According to LDA, ordered GeTe0.5Se0.5 (space group Pmc21) (biaxially strained by +1.2% in the (001) plane) has a theoretical bandgap of 0.49 eV.